We ran r²SCAN on HfMoCu in P4/nmm and found that its nearest neighbours (Cu–Cu) is 2.60 Å, its nearest neighbours (Mo–Mo) is 2.73 Å and its nearest neighbours (Hf–Cu) is 2.75 Å.